When CoIr2Ge4 [C2/m] is calculated with optPBE-vdW (remark: doubtful: it includes the strain energy of another functional's geometry), the formation enthalpy is -0.2 eV/atom.
We ran DFT (r2SCAN) on Sc2PtCoGa4 [Amm2] and found that its formation enthalpy is -0.7 eV/atom.
When MgRuIn [Amm2] (-1.2% isotropic strain within the (001) plane) is calculated with DFT (r2SCAN) (remark: doubtful: the average over energy may be far from the value at the Fermi level itself, and can even change the other way), the DOS within ~0.2 eV of E_F is 0.369 states/eV per atom.
When PtPdSi2 [Pmc2_1] is calculated with MACE-MPA-0 (machine-learned potential), the V/N is 15 Å^3/atom.
When orthorhombic Mo2C (+1% isotropic strain within the (100) plane) is calculated with HISS, the DOS within ~0.4 eV of E_F is 0.391 states/eV per atom, the strain energy is 3.980 meV/atom and the mean in-plane stress σ_∥ (positive = tensile) is 5.333 GPa.
When CsBrF6 [R-3m] is calculated with DFT (r2SCAN), the median optical transition energy E_med is 7.726 eV.
When ordered PbS0.5Te0.5 [R-3m] (R-3m-ordered, unlike-pair fraction 38%) is calculated with DFT (LDA) (remark: doubtful: it includes the strain energy of another functional's geometry), the formation enthalpy is -0.5 eV/atom.
We ran DFT-PBEsol on spinel CdAl2O4 [Fd-3m] (under an applied pressure of 4 GPa) and found that its electron effective mass m* is 0.31 m_0.
When CuAgF2 [Pmma] is calculated with DFT (r2SCAN), the formation enthalpy is -1.0 eV/atom.
When LuCu6N8 [Fm-3m] (in the LuCu6O8 lattice) is calculated with DFT (r2SCAN), the calculated bandgap energy is 0.0 eV.
We ran DFT-PBEsol on UCoSb2 [P4/nmm] (remark: not the ground state) and found that its V/N is 20 Å^3/atom.
When Hg6Se5Te [P-3m1] is calculated with vdW-DF-C09 (remark: doubtful), the DOS within ~0.4 eV of E_F is 0.391 states/eV per atom.
We ran DFT-PBEsol on NaTlIn2ICl3 [Pm] and found that its frequency of the lowest Γ-point optical mode (negative values denote imaginary frequencies) is 28.11 cm^-1, its average electronic part of the relative permittivity is 5.661 and its directionally averaged long-wavelength refractive index is 2.379.
When LiCoC4O4 [P-43m] (at 6 GPa) is calculated with DFT (LDA), the V/N is 15 Å^3/atom.
When CoCu4Al2 [R-3m] is calculated with EAM (force field) (remark: doubtful: it relaxed to a cell whose proportions differ from the given one's by over 8%; without LO-TO splitting), the top zone-centre optical mode is 288 cm^-1.
We ran DFT (r2SCAN) on LaV2O6 [C2/m] and found that its largest on-site spin moment is 0.549 μB.